diamond cubic silicon [Fd-3m], Pt(Si), overall spin moment 0 μB when the defect charge is 0, 1 μB when it is -1 by HSE06 (remark: the spin is unsure; the carrier changes its orbital on the way; from an extrapolated curve; such barriers missed their lab check, and real ones can be far lower) -> classical capture barrier from the configuration-coordinate curves (electron capture at charge 0) 0.02 eV